Relaxed structures from a DFT study of W(NtBu)2(NMe2)2 adsorbed on bare Ta(110)

They can include metastable forms and reference structures, such as a clean host or a free molecule. Learned potentials proposed many of the starting structures, and made any amorphous part.

A slab (C12H30N4Ta64W), relaxed in r2SCAN+rVV10 with the first 32 atoms held:
111
Lattice="11.4097 0 0 -3.8032 10.7572 0 0 0 31" pbc="T T F"
Ta 0.951 1.345 5
Ta 3.803 1.345 5
Ta 6.656 1.345 5
Ta 9.508 1.345 5
Ta 0 4.034 5
Ta 2.852 4.034 5
Ta 5.705 4.034 5
Ta 8.557 4.034 5
Ta -0.951 6.723 5
Ta 1.902 6.723 5
Ta 4.754 6.723 5
Ta 7.606 6.723 5
Ta -1.902 9.412 5
Ta 0.951 9.412 5
Ta 3.803 9.412 5
Ta 6.656 9.412 5
Ta 0 0 7.329
Ta 2.852 0 7.329
Ta 5.705 0 7.329
Ta 8.557 0 7.329
Ta -0.951 2.689 7.329
Ta 1.902 2.689 7.329
Ta 4.754 2.689 7.329
Ta 7.606 2.689 7.329
Ta -1.902 5.379 7.329
Ta 0.951 5.379 7.329
Ta 3.803 5.379 7.329
Ta 6.656 5.379 7.329
Ta -2.852 8.068 7.329
Ta 0 8.068 7.329
Ta 2.852 8.068 7.329
Ta 5.705 8.068 7.329
Ta 0.97 1.332 9.631
Ta 0 4.034 9.588
Ta 2.872 4.019 9.631
Ta 5.705 4.034 9.631
Ta 8.538 4.05 9.63
Ta -0.97 6.736 9.631
Ta -1.902 9.413 9.63
Ta 3.803 9.412 9.632
Ta 3.819 1.333 9.652
Ta 6.668 1.35 9.697
Ta 9.51 1.35 9.651
Ta 1.899 6.718 9.651
Ta 4.741 6.718 9.697
Ta 7.59 6.735 9.652
Ta 0.951 9.399 9.692
Ta 6.655 9.427 9.692
Ta -0.891 2.771 11.826
Ta 0.891 5.297 11.826
Ta 2.827 0.005 11.879
Ta 8.56 0.006 11.917
Ta 1.908 2.686 11.874
Ta 4.741 2.706 11.879
Ta 7.576 2.776 11.894
Ta 3.833 5.292 11.894
Ta 6.669 5.362 11.879
Ta 9.501 5.382 11.874
Ta -2.827 8.063 11.879
Ta -0.086 8.075 11.883
Ta 2.85 8.062 11.917
Ta -3.718 10.75 11.882
Ta 5.715 8.072 12.309
Ta 1.892 10.753 12.309
W 3.803 9.413 14.04
N 8.86 0.459 14.076
H 7.307 1.887 14.14
H 8.979 2.58 14.141
H 2.431 5.488 14.141
H 4.102 6.181 14.141
N 2.55 7.609 14.076
H 10.798 1.32 14.198
H 0.612 6.748 14.198
H 0.662 8.551 14.183
H 6.944 10.274 14.182
N 5.472 8.245 14.292
N 2.135 10.58 14.292
C 10.241 0.424 14.538
C 8.336 1.749 14.501
C 3.074 6.319 14.502
C 1.169 7.644 14.538
H 4.632 2.196 14.743
H 6.77 5.869 14.743
H 3.268 0.038 14.782
H 8.142 8.022 14.78
C 5.288 0.29 15.546
C 6.122 7.779 15.546
H 10.314 0.42 15.636
C 5.182 1.823 15.614
H 8.303 1.853 15.596
H 3.107 6.215 15.597
C 6.225 6.246 15.616
H 1.096 7.647 15.636
H 6.146 2.322 15.658
H 5.26 5.749 15.666
C 7.57 8.284 15.676
C 0.039 10.539 15.679
H 7.636 9.357 15.831
H -0.024 9.466 15.839
H 3.365 0.27 16.532
H 4.622 2.107 16.508
H 6.789 5.962 16.508
H 8.046 7.798 16.531
H 7.128 0.178 16.699
H 4.283 7.897 16.7
C 5.304 8.289 16.737
H 2.353 9.447 16.732
H 5.259 9.382 16.731
C 2.305 10.541 16.737
H 5.666 0.093 17.687
H 5.747 7.979 17.687

A slab (C12H30N4Ta64W), relaxed in r2SCAN+rVV10 with the first 32 atoms held:
111
Lattice="11.4097 0 0 -3.8032 10.7572 0 0 0 31" pbc="T T F"
Ta 0.951 1.345 5
Ta 3.803 1.345 5
Ta 6.656 1.345 5
Ta 9.508 1.345 5
Ta 0 4.034 5
Ta 2.852 4.034 5
Ta 5.705 4.034 5
Ta 8.557 4.034 5
Ta -0.951 6.723 5
Ta 1.902 6.723 5
Ta 4.754 6.723 5
Ta 7.606 6.723 5
Ta -1.902 9.412 5
Ta 0.951 9.412 5
Ta 3.803 9.412 5
Ta 6.656 9.412 5
Ta 0 0 7.329
Ta 2.852 0 7.329
Ta 5.705 0 7.329
Ta 8.557 0 7.329
Ta -0.951 2.689 7.329
Ta 1.902 2.689 7.329
Ta 4.754 2.689 7.329
Ta 7.606 2.689 7.329
Ta -1.902 5.379 7.329
Ta 0.951 5.379 7.329
Ta 3.803 5.379 7.329
Ta 6.656 5.379 7.329
Ta -2.852 8.068 7.329
Ta 0 8.068 7.329
Ta 2.852 8.068 7.329
Ta 5.705 8.068 7.329
Ta 0.951 1.345 9.588
Ta 3.821 1.33 9.631
Ta 6.655 1.345 9.63
Ta 9.49 1.359 9.631
Ta -0.021 4.048 9.631
Ta -0.951 6.723 9.631
Ta 4.754 6.723 9.631
Ta -1.881 9.399 9.631
Ta 2.848 4.03 9.651
Ta 5.691 4.03 9.69
Ta 8.54 4.045 9.651
Ta 1.9 6.71 9.7
Ta 7.608 6.737 9.7
Ta 0.968 9.402 9.652
Ta 3.817 9.416 9.69
Ta 6.66 9.416 9.651
Ta 0.058 0.082 11.827
Ta 1.844 2.607 11.826
Ta 5.691 0.024 11.88
Ta 8.521 0.076 11.876
Ta 4.79 2.614 11.876
Ta 7.62 2.666 11.88
Ta 10.454 2.696 11.873
Ta -1.884 5.371 11.877
Ta 0.856 5.376 11.903
Ta 3.795 5.378 11.917
Ta -2.758 8.071 11.902
Ta -0.018 8.075 11.877
Ta 5.713 8.069 11.917
Ta -0.947 10.75 11.874
Ta 6.65 5.361 12.311
Ta 2.857 8.086 12.31
W 4.753 6.724 14.04
H 1.478 4.165 14.125
N 3.451 4.954 14.075
N 6.055 8.493 14.075
H 8.027 9.284 14.129
H 3.253 2.844 14.204
H 4.946 3.465 14.17
H 1.603 5.971 14.153
H 7.904 7.478 14.153
H 4.56 9.983 14.169
H 6.252 10.604 14.206
N 6.4 5.526 14.294
N 3.106 7.922 14.293
C 3.927 3.658 14.535
C 2.061 5.035 14.5
C 7.445 8.413 14.502
C 5.578 9.79 14.536
H 7.516 3.081 14.767
H 9.067 5.113 14.766
H 0.438 8.328 14.765
H 1.978 10.364 14.766
C 7.043 5.053 15.549
C 2.462 8.395 15.548
H 3.966 3.593 15.633
H 1.95 5.013 15.595
C 8.52 5.472 15.644
C 0.986 7.973 15.644
H 7.554 8.432 15.597
H 5.537 9.854 15.634
C 7.053 3.519 15.658
H 8.659 6.547 15.727
H 0.85 6.898 15.731
C 2.448 9.929 15.654
H 6.062 3.092 15.781
H 3.438 10.36 15.771
H 7.65 3.222 16.524
H 8.97 5.013 16.527
H 0.535 8.434 16.526
H 1.856 10.226 16.523
H 5.23 5.309 16.72
C 6.274 5.637 16.739
H 3.21 6.721 16.715
H 6.298 6.73 16.715
C 3.232 7.815 16.739
H 4.275 8.144 16.72
H 6.706 5.315 17.69
H 2.798 8.136 17.689

A slab (C12H30N4Ta64W), relaxed in r2SCAN+rVV10 with the first 32 atoms held:
111
Lattice="11.4097 0 0 -3.8032 10.7572 0 0 0 31" pbc="T T F"
Ta 0.951 1.345 5
Ta 3.803 1.345 5
Ta 6.656 1.345 5
Ta 9.508 1.345 5
Ta 0 4.034 5
Ta 2.852 4.034 5
Ta 5.705 4.034 5
Ta 8.557 4.034 5
Ta -0.951 6.723 5
Ta 1.902 6.723 5
Ta 4.754 6.723 5
Ta 7.606 6.723 5
Ta -1.902 9.412 5
Ta 0.951 9.412 5
Ta 3.803 9.412 5
Ta 6.656 9.412 5
Ta 0 0 7.329
Ta 2.852 0 7.329
Ta 5.705 0 7.329
Ta 8.557 0 7.329
Ta -0.951 2.689 7.329
Ta 1.902 2.689 7.329
Ta 4.754 2.689 7.329
Ta 7.606 2.689 7.329
Ta -1.902 5.379 7.329
Ta 0.951 5.379 7.329
Ta 3.803 5.379 7.329
Ta 6.656 5.379 7.329
Ta -2.852 8.068 7.329
Ta 0 8.068 7.329
Ta 2.852 8.068 7.329
Ta 5.705 8.068 7.329
Ta 3.794 1.335 9.637
Ta 6.65 1.362 9.634
Ta 9.508 1.352 9.629
Ta 5.698 4.041 9.645
Ta 7.614 6.717 9.639
Ta -1.885 9.424 9.619
Ta 0.957 9.417 9.62
Ta 3.8 9.425 9.621
Ta 6.655 9.398 9.599
Ta 0.946 1.363 9.674
Ta -0.005 4.041 9.676
Ta 2.853 4.047 9.67
Ta 8.554 4.045 9.651
Ta -0.94 6.711 9.673
Ta 1.895 6.722 9.66
Ta 4.73 6.718 9.689
Ta 10.443 2.699 11.834
Ta -2.792 8.058 11.833
Ta 7.538 10.723 11.82
Ta 5.688 0.009 11.864
Ta 8.511 0.044 11.866
Ta 4.828 2.648 11.858
Ta 7.662 2.689 11.873
Ta 9.478 5.353 11.944
Ta 2.827 8.13 11.863
Ta -0.009 8.153 11.873
Ta -0.933 10.712 11.941
Ta 6.615 5.42 11.981
Ta 5.763 8.122 11.965
Ta 1.947 2.684 12.134
Ta 3.755 5.314 12.117
Ta 0.88 5.487 12.187
H 5.283 4.195 12.88
H 7.291 7.265 12.945
C 5.209 6.47 13.42
N 4.096 7.311 13.373
H -2.046 10.411 13.934
H -1.869 6.151 14.137
N 1.913 2.396 14.171
H 11.078 0.894 14.322
W 2.399 4.262 14.318
N 0.857 5.392 14.283
H 5.569 6.279 14.437
H 2.764 8.495 14.509
H 9.788 4.407 14.574
H 3.326 0.221 14.655
H 4.956 2.66 14.731
H -0.153 7.846 14.684
C 3.607 7.815 14.671
C 2.253 0.087 14.834
C -1.539 5.443 14.923
C 1.589 1.404 15.213
H 4.406 8.365 15.176
C 0.077 1.209 15.295
H 5.986 3.994 15.265
C -0.107 5.775 15.339
H 3.269 6.977 15.281
C 5.079 3.42 15.509
H -0.429 2.141 15.555
N 3.908 4.269 15.612
C 0.011 7.276 15.607
H -1.679 10.074 15.599
H 9.166 5.58 15.748
H 11.222 0.445 16.03
H 1.002 7.526 15.99
H -0.737 7.593 16.338
H 5.26 2.898 16.46
H -0.009 3.95 16.506
C 2.124 1.806 16.594
H 3.212 1.863 16.584
C 0.175 5.016 16.638
C 3.977 5.061 16.822
H 4.889 5.678 16.845
H 1.734 2.772 16.913
H 3.123 5.733 16.915
H 1.209 5.154 16.961
H 1.824 1.058 17.332
H -0.475 5.375 17.439
H 3.995 4.414 17.711

A slab (C12H30N4Ta64W), relaxed in r2SCAN+rVV10 with the first 32 atoms held:
111
Lattice="11.4097 0 0 -3.8032 10.7572 0 0 0 31" pbc="T T F"
Ta 0.951 1.345 5
Ta 3.803 1.345 5
Ta 6.656 1.345 5
Ta 9.508 1.345 5
Ta 0 4.034 5
Ta 2.852 4.034 5
Ta 5.705 4.034 5
Ta 8.557 4.034 5
Ta -0.951 6.723 5
Ta 1.902 6.723 5
Ta 4.754 6.723 5
Ta 7.606 6.723 5
Ta -1.902 9.412 5
Ta 0.951 9.412 5
Ta 3.803 9.412 5
Ta 6.656 9.412 5
Ta 0 0 7.329
Ta 2.852 0 7.329
Ta 5.705 0 7.329
Ta 8.557 0 7.329
Ta -0.951 2.689 7.329
Ta 1.902 2.689 7.329
Ta 4.754 2.689 7.329
Ta 7.606 2.689 7.329
Ta -1.902 5.379 7.329
Ta 0.951 5.379 7.329
Ta 3.803 5.379 7.329
Ta 6.656 5.379 7.329
Ta -2.852 8.068 7.329
Ta 0 8.068 7.329
Ta 2.852 8.068 7.329
Ta 5.705 8.068 7.329
Ta 0.942 1.353 9.636
Ta -0.003 4.029 9.646
Ta 5.703 4.023 9.641
Ta -0.941 6.724 9.63
Ta 1.902 6.706 9.631
Ta -1.897 9.437 9.601
Ta 0.958 9.403 9.63
Ta 3.796 9.402 9.629
Ta 6.641 9.415 9.615
Ta 3.825 1.345 9.683
Ta 6.663 1.335 9.666
Ta 9.492 1.348 9.67
Ta 2.869 4.026 9.657
Ta 8.543 4.043 9.698
Ta 4.752 6.714 9.655
Ta 7.611 6.736 9.657
Ta -2.801 8.163 11.828
Ta 11.359 0.018 11.867
Ta 10.44 2.734 11.87
Ta -1.882 5.433 11.858
Ta 0.894 5.391 11.874
Ta 0.051 8.043 11.885
Ta 2.879 8.017 11.869
Ta 5.716 8.104 11.865
Ta 1.926 10.682 11.882
Ta 4.763 10.653 11.907
Ta 1.908 2.66 11.976
Ta 3.761 5.326 11.957
Ta 6.586 5.419 11.967
Ta -0.997 10.74 11.97
Ta 4.828 2.713 12.056
Ta 7.683 2.611 12.219
H 1.274 0.88 12.942
H 2.228 4.418 12.955
N 4.406 0.794 13.368
C 3.344 1.719 13.392
H 8.866 5.21 14.167
N 6.819 5.797 14.173
N 7.598 2.714 14.305
W 6.044 3.859 14.293
H 9.054 0.333 14.363
H 2.96 1.899 14.4
H 10.306 2.45 14.457
H 8.564 6.962 14.463
H 6.359 7.834 14.554
H 1.803 10.292 14.561
C 4.821 0.285 14.691
C 8.199 5.941 14.652
H 4.971 6.715 14.667
C 6.032 6.829 14.877
H 7.497 0.129 15.209
H 0.165 10.557 15.175
C 8.479 0.592 15.267
H 5.188 1.113 15.303
H 2.145 3.796 15.316
C 8.382 2.11 15.414
C 9.799 2.688 15.404
H 9.8 3.769 15.535
N 4.867 3.832 15.626
H 2.724 5.441 15.551
H 8.273 5.75 15.733
H 6.199 6.753 15.959
H 9.021 0.16 16.112
C 2.554 4.487 16.055
H 10.394 2.24 16.204
H 3.206 1.874 16.579
C 3.86 3.949 16.649
H 6.733 2.004 16.825
C 7.736 2.427 16.765
H 1.808 4.635 16.841
H 7.648 3.507 16.91
C 3.605 2.585 17.303
H 4.507 5.919 17.287
H 8.34 2.013 17.576
H 4.529 2.177 17.717
C 4.374 4.926 17.717
H 2.879 2.686 18.114
H 5.332 4.585 18.112
H 3.66 5 18.541

The free adsorbate (C12H30N4W), relaxed in r2SCAN+rVV10:
47
C12H30N4W
W -0.001 0 -0.711
C 2.2 -2.97 0.916
C 2.041 -1.475 1.223
C 3.414 -0.793 1.207
C 1.387 -1.294 2.595
N 1.228 -0.887 0.197
H 2.666 -3.108 -0.061
H 1.224 -3.458 0.905
H 2.824 -3.453 1.671
H 3.305 0.276 1.397
H 4.065 -1.221 1.973
H 3.891 -0.922 0.234
H 0.399 -1.758 2.604
H 1.269 -0.234 2.819
H 1.997 -1.752 3.377
C -2.197 2.972 0.917
C -2.041 1.477 1.224
C -1.387 1.294 2.595
C -3.416 0.797 1.208
N -1.229 0.888 0.197
H -1.22 3.458 0.905
H -2.665 3.111 -0.059
H -2.819 3.456 1.672
H -1.27 0.233 2.818
H -0.398 1.757 2.604
H -1.995 1.753 3.377
H -3.893 0.928 0.236
H -4.065 1.226 1.974
H -3.308 -0.272 1.398
C 0.376 2.576 -2.257
N 0.95 1.321 -1.81
C 2.312 1.157 -2.282
H -0.629 2.7 -1.86
H 0.99 3.424 -1.923
H 0.325 2.619 -3.354
H 2.738 0.229 -1.907
H 2.943 1.992 -1.944
H 2.351 1.139 -3.38
C -0.375 -2.577 -2.257
N -0.951 -1.323 -1.809
C -2.314 -1.163 -2.278
H -0.987 -3.427 -1.922
H 0.631 -2.699 -1.86
H -0.325 -2.619 -3.353
H -2.943 -1.998 -1.939
H -2.355 -1.145 -3.376
H -2.741 -0.235 -1.903

A slab (C12H30N4Ta64W), relaxed in rev-vdW-DF2 with the first 32 atoms held:
111
Lattice="11.4314 0 0 -3.8105 10.7776 0 0 0 31.0589" pbc="T T F"
Ta 0.953 1.348 5.009
Ta 3.81 1.348 5.009
Ta 6.669 1.348 5.009
Ta 9.526 1.348 5.009
Ta 0 4.042 5.009
Ta 2.857 4.042 5.009
Ta 5.716 4.042 5.009
Ta 8.573 4.042 5.009
Ta -0.953 6.736 5.009
Ta 1.906 6.736 5.009
Ta 4.763 6.736 5.009
Ta 7.621 6.736 5.009
Ta -1.906 9.43 5.009
Ta 0.953 9.43 5.009
Ta 3.81 9.43 5.009
Ta 6.669 9.43 5.009
Ta 0 0 7.343
Ta 2.857 0 7.343
Ta 5.716 0 7.343
Ta 8.573 0 7.343
Ta -0.953 2.694 7.343
Ta 1.906 2.694 7.343
Ta 4.763 2.694 7.343
Ta 7.621 2.694 7.343
Ta -1.906 5.389 7.343
Ta 0.953 5.389 7.343
Ta 3.81 5.389 7.343
Ta 6.669 5.389 7.343
Ta -2.857 8.083 7.343
Ta 0 8.083 7.343
Ta 2.857 8.083 7.343
Ta 5.716 8.083 7.343
Ta 0 4.042 9.612
Ta 0.972 1.335 9.651
Ta 3.83 1.333 9.679
Ta 6.68 1.343 9.706
Ta 9.522 1.341 9.668
Ta 2.876 4.028 9.65
Ta 5.716 4.042 9.653
Ta 8.556 4.055 9.65
Ta -0.972 6.748 9.65
Ta 1.909 6.742 9.668
Ta 4.752 6.74 9.706
Ta 7.601 6.75 9.679
Ta -1.905 9.431 9.653
Ta 0.96 9.421 9.706
Ta 3.81 9.431 9.67
Ta 6.66 9.44 9.706
Ta -0.907 2.759 11.836
Ta 0.907 5.324 11.836
Ta 2.84 0.009 11.908
Ta 1.91 2.691 11.897
Ta 4.749 2.709 11.907
Ta 7.586 2.757 11.881
Ta 3.846 5.326 11.881
Ta 6.683 5.374 11.908
Ta 9.521 5.392 11.897
Ta -2.84 8.074 11.908
Ta -0.071 8.096 11.882
Ta -3.74 10.765 11.882
Ta 8.587 0.019 11.981
Ta 2.844 8.064 11.98
Ta 5.709 8.086 12.346
Ta 1.912 10.774 12.346
W 3.81 9.43 14.11
N 8.892 0.445 14.161
H 7.362 1.915 14.245
H 4.068 6.167 14.243
N 2.539 7.637 14.16
H 0.646 8.594 14.236
H 6.974 10.265 14.239
H 10.837 1.295 14.343
H 9.05 2.562 14.348
H 2.38 5.52 14.344
H 0.593 6.786 14.339
N 5.481 8.246 14.345
N 2.139 10.613 14.345
C 10.274 0.382 14.639
C 8.375 1.728 14.643
C 3.055 6.353 14.641
C 1.155 7.699 14.636
H 3.256 0.19 14.739
H 4.767 2.274 14.748
H 6.677 5.812 14.742
H 8.174 7.906 14.745
C 5.266 0.318 15.585
C 6.163 7.761 15.585
H 10.327 0.324 15.746
C 5.218 1.859 15.668
C 6.217 6.219 15.66
H 3.124 6.325 15.748
H 1.101 7.756 15.743
C 7.637 8.215 15.659
C -0.021 10.647 15.652
H 8.306 1.754 15.751
H 6.201 2.318 15.813
H 5.235 5.755 15.796
H 7.754 9.297 15.785
H -0.144 9.566 15.768
H 3.299 0.353 16.511
H 4.583 2.161 16.515
H 6.848 5.916 16.511
H 8.128 7.727 16.515
H 7.064 0.12 16.813
H 4.36 7.946 16.809
C 5.403 8.3 16.809
H 2.209 9.445 16.807
H 5.399 9.403 16.812
C 2.208 10.547 16.809
H 5.55 0.102 17.748
H 5.87 7.965 17.748

A slab (C12H30N4Ta64W), relaxed in vdW-DF2 with the first 32 atoms held:
111
Lattice="11.7143 0 0 -3.9048 11.0444 0 0 0 31.8277" pbc="T T F"
Ta 0.976 1.381 5.133
Ta 3.905 1.381 5.133
Ta 6.834 1.381 5.133
Ta 9.762 1.381 5.133
Ta 0 4.142 5.133
Ta 2.928 4.142 5.133
Ta 5.857 4.142 5.133
Ta 8.786 4.142 5.133
Ta -0.976 6.902 5.133
Ta 1.953 6.902 5.133
Ta 4.881 6.902 5.133
Ta 7.809 6.902 5.133
Ta -1.953 9.663 5.133
Ta 0.976 9.663 5.133
Ta 3.905 9.663 5.133
Ta 6.834 9.663 5.133
Ta 0 0 7.525
Ta 2.928 0 7.525
Ta 5.857 0 7.525
Ta 8.786 0 7.525
Ta -0.976 2.761 7.525
Ta 1.953 2.761 7.525
Ta 4.881 2.761 7.525
Ta 7.809 2.761 7.525
Ta -1.953 5.523 7.525
Ta 0.976 5.523 7.525
Ta 3.905 5.523 7.525
Ta 6.834 5.523 7.525
Ta -2.928 8.283 7.525
Ta 0 8.283 7.525
Ta 2.928 8.283 7.525
Ta 5.857 8.283 7.525
Ta 0 4.142 9.849
Ta 0.996 1.371 9.881
Ta 3.929 1.363 9.911
Ta 6.849 1.367 9.947
Ta 9.751 1.365 9.919
Ta 2.944 4.126 9.881
Ta 5.857 4.142 9.887
Ta 8.77 4.158 9.881
Ta -0.996 6.912 9.881
Ta 1.963 6.918 9.919
Ta 4.865 6.917 9.947
Ta 7.785 6.92 9.911
Ta -1.952 9.664 9.887
Ta 0.994 9.654 9.946
Ta 3.905 9.664 9.943
Ta 6.815 9.674 9.946
Ta -0.926 2.831 12.122
Ta 7.781 2.834 12.134
Ta 3.933 5.45 12.134
Ta 0.926 5.453 12.122
Ta -0.076 8.288 12.133
Ta -3.829 11.04 12.133
Ta 2.928 0.006 12.184
Ta 1.966 2.752 12.184
Ta 4.875 2.759 12.184
Ta 6.839 5.525 12.184
Ta 9.749 5.531 12.184
Ta 8.787 8.277 12.184
Ta 8.809 0.035 12.349
Ta 2.905 8.249 12.349
Ta 5.839 8.299 12.701
Ta 1.97 11.029 12.701
W 3.905 9.664 14.522
N 9.113 0.468 14.607
N 2.601 7.816 14.607
H 7.599 1.964 14.728
H 4.115 6.32 14.728
N 5.616 8.453 14.741
H 0.682 8.737 14.736
H 7.127 10.59 14.736
N 2.194 10.875 14.741
H 11.044 1.309 14.962
H 9.253 2.572 14.954
H 2.461 5.712 14.954
H 0.67 6.974 14.962
H 4.837 2.284 15.137
H 6.883 6.002 15.137
H 3.365 0.141 15.153
C 10.489 0.384 15.166
C 8.569 1.739 15.161
C 3.144 6.545 15.161
C 1.224 7.899 15.166
H 8.348 8.15 15.153
C 5.389 0.336 15.989
C 5.314 1.894 16.042
C 6.402 6.39 16.041
C 6.325 7.948 15.989
H 5.431 5.915 16.147
C 7.81 8.426 16.066
C -0.001 10.905 16.064
H 6.286 2.367 16.153
H 7.908 9.497 16.217
H -0.102 9.832 16.21
H 10.465 0.253 16.258
H 8.453 1.676 16.253
H 3.261 6.608 16.253
H 1.249 8.031 16.258
H 3.41 0.354 16.906
H 4.701 2.197 16.897
H 7.012 6.087 16.897
H 8.304 7.929 16.905
H 7.17 0.192 17.271
H 4.544 8.088 17.271
C 5.573 8.455 17.25
H 5.551 9.548 17.282
H 2.255 9.778 17.282
C 2.235 10.871 17.25
H 5.646 0.176 18.162
H 6.067 8.107 18.162

A slab (C12H30N4Ta64W), relaxed in rev-vdW-DF2 with the first 32 atoms held:
111
Lattice="11.4314 0 0 -3.8105 10.7776 0 0 0 31.0589" pbc="T T F"
Ta 0.953 1.348 5.009
Ta 3.81 1.348 5.009
Ta 6.669 1.348 5.009
Ta 9.526 1.348 5.009
Ta 0 4.042 5.009
Ta 2.857 4.042 5.009
Ta 5.716 4.042 5.009
Ta 8.573 4.042 5.009
Ta -0.953 6.736 5.009
Ta 1.906 6.736 5.009
Ta 4.763 6.736 5.009
Ta 7.621 6.736 5.009
Ta -1.906 9.43 5.009
Ta 0.953 9.43 5.009
Ta 3.81 9.43 5.009
Ta 6.669 9.43 5.009
Ta 0 0 7.343
Ta 2.857 0 7.343
Ta 5.716 0 7.343
Ta 8.573 0 7.343
Ta -0.953 2.694 7.343
Ta 1.906 2.694 7.343
Ta 4.763 2.694 7.343
Ta 7.621 2.694 7.343
Ta -1.906 5.389 7.343
Ta 0.953 5.389 7.343
Ta 3.81 5.389 7.343
Ta 6.669 5.389 7.343
Ta -2.857 8.083 7.343
Ta 0 8.083 7.343
Ta 2.857 8.083 7.343
Ta 5.716 8.083 7.343
Ta -0.945 6.736 9.648
Ta 3.801 9.422 9.647
Ta 6.653 9.434 9.628
Ta -1.904 9.452 9.621
Ta 3.831 1.348 9.704
Ta 6.676 1.346 9.688
Ta 0.945 1.355 9.659
Ta 9.509 1.356 9.689
Ta -0.003 4.036 9.666
Ta 2.878 4.032 9.682
Ta 5.718 4.035 9.667
Ta 8.556 4.05 9.706
Ta 1.907 6.716 9.654
Ta 4.765 6.723 9.673
Ta 7.62 6.746 9.669
Ta 0.956 9.421 9.654
Ta -2.821 8.162 11.845
Ta 11.38 0.018 11.886
Ta 10.462 2.736 11.895
Ta -1.904 5.431 11.857
Ta 0.898 5.402 11.896
Ta 2.879 8.034 11.885
Ta 0.039 8.059 11.904
Ta 5.73 8.117 11.869
Ta 1.932 10.71 11.896
Ta 4.768 10.693 11.906
Ta 1.915 2.666 12.001
Ta 3.776 5.334 11.982
Ta 6.606 5.439 12.023
Ta -0.995 10.76 11.99
Ta 4.843 2.721 12.088
Ta 7.703 2.634 12.255
H 1.286 0.862 12.978
H 2.232 4.428 12.999
N 4.412 0.786 13.405
C 3.353 1.722 13.425
H 8.838 5.283 14.324
N 6.767 5.808 14.255
H 9.081 0.333 14.394
H 2.958 1.906 14.437
N 7.606 2.71 14.358
W 6.04 3.846 14.353
H 10.324 2.498 14.493
H 8.474 7.023 14.619
H 6.24 7.845 14.603
H 1.801 10.287 14.598
C 4.822 0.267 14.731
H 4.867 6.688 14.66
C 8.129 5.986 14.799
C 5.922 6.827 14.92
H 0.15 10.557 15.215
H 7.534 0.107 15.274
C 8.519 0.588 15.315
H 5.194 1.095 15.352
H 2.154 3.95 15.393
C 8.404 2.109 15.468
C 9.818 2.709 15.455
H 9.804 3.796 15.608
N 4.866 3.785 15.7
H 2.825 5.546 15.778
H 8.151 5.794 15.89
H 6.042 6.759 16.018
H 9.085 0.158 16.158
H 10.431 2.252 16.248
C 2.598 4.554 16.197
H 3.056 1.867 16.543
C 3.873 3.89 16.745
C 7.758 2.413 16.829
H 6.755 1.97 16.895
H 7.655 3.499 16.98
H 1.849 4.674 16.997
C 3.527 2.499 17.308
H 4.682 5.764 17.518
H 8.378 2.003 17.64
H 4.431 1.989 17.674
C 4.459 4.751 17.881
H 2.823 2.597 18.148
H 5.389 4.304 18.262
H 3.741 4.831 18.712

A slab (C12H30N4Ta64W), relaxed in vdW-DF2 with the first 32 atoms held:
111
Lattice="11.7143 0 0 -3.9048 11.0444 0 0 0 31.8277" pbc="T T F"
Ta 0.976 1.381 5.133
Ta 3.905 1.381 5.133
Ta 6.834 1.381 5.133
Ta 9.762 1.381 5.133
Ta 0 4.142 5.133
Ta 2.928 4.142 5.133
Ta 5.857 4.142 5.133
Ta 8.786 4.142 5.133
Ta -0.976 6.902 5.133
Ta 1.953 6.902 5.133
Ta 4.881 6.902 5.133
Ta 7.809 6.902 5.133
Ta -1.953 9.663 5.133
Ta 0.976 9.663 5.133
Ta 3.905 9.663 5.133
Ta 6.834 9.663 5.133
Ta 0 0 7.525
Ta 2.928 0 7.525
Ta 5.857 0 7.525
Ta 8.786 0 7.525
Ta -0.976 2.761 7.525
Ta 1.953 2.761 7.525
Ta 4.881 2.761 7.525
Ta 7.809 2.761 7.525
Ta -1.953 5.523 7.525
Ta 0.976 5.523 7.525
Ta 3.905 5.523 7.525
Ta 6.834 5.523 7.525
Ta -2.928 8.283 7.525
Ta 0 8.283 7.525
Ta 2.928 8.283 7.525
Ta 5.857 8.283 7.525
Ta -1.954 9.662 9.846
Ta 0.975 1.383 9.895
Ta 3.937 1.382 9.928
Ta 6.84 1.391 9.94
Ta 9.746 1.395 9.917
Ta -0.008 4.139 9.899
Ta 2.953 4.128 9.911
Ta 5.862 4.135 9.933
Ta 8.76 4.136 9.941
Ta -0.975 6.899 9.881
Ta 1.956 6.889 9.895
Ta 4.89 6.887 9.904
Ta 7.808 6.902 9.925
Ta 0.977 9.661 9.894
Ta 3.898 9.66 9.887
Ta 6.825 9.688 9.881
Ta 9.736 5.562 12.114
Ta 5.872 8.312 12.126
Ta 11.654 0.068 12.17
Ta -0.976 2.809 12.184
Ta 1.973 2.758 12.25
Ta 0.908 5.529 12.175
Ta 3.881 5.455 12.249
Ta 0.068 8.224 12.173
Ta 2.97 8.255 12.169
Ta -2.871 8.385 12.19
Ta -1.016 10.961 12.241
Ta 1.959 10.989 12.186
Ta 4.872 10.982 12.178
Ta 4.95 2.77 12.431
Ta 6.763 5.581 12.385
Ta 7.877 2.689 12.621
H 2.284 4.55 13.262
H -2.581 10.114 13.29
N 4.414 0.804 13.735
C 3.281 1.685 13.714
H 2.905 1.9 14.718
N 6.852 5.927 14.701
N 7.751 2.778 14.777
W 6.146 3.904 14.762
H 9.019 0.289 14.928
H 10.493 2.401 14.934
H 8.943 5.47 14.877
H 1.7 10.608 14.994
C 4.784 0.276 15.093
H 4.913 6.776 15.05
H 6.25 7.945 15.094
H 8.522 7.168 15.182
C 8.201 6.129 15.327
C 5.943 6.924 15.362
H 0.021 10.796 15.525
H 5.086 1.098 15.74
H 2.235 4.079 15.78
H 7.546 0.236 15.915
C 8.557 0.639 15.857
C 8.546 2.186 15.926
C 10.005 2.709 15.864
H 10.041 3.798 15.929
N 4.943 3.812 16.11
H 2.925 5.636 16.241
H 8.163 5.923 16.406
H 6.007 6.821 16.452
C 2.671 4.639 16.609
H 9.14 0.229 16.687
H 10.588 2.295 16.692
H 3.047 1.925 16.909
C 3.932 3.92 17.16
C 7.943 2.598 17.296
H 6.925 2.224 17.405
H 7.917 3.685 17.406
H 1.915 4.742 17.394
C 3.535 2.514 17.688
H 4.415 1.968 18.036
H 4.796 5.748 18.004
H 8.553 2.186 18.104
C 4.533 4.742 18.336
H 2.838 2.611 18.524
H 5.434 4.258 18.72
H 3.808 4.827 19.15
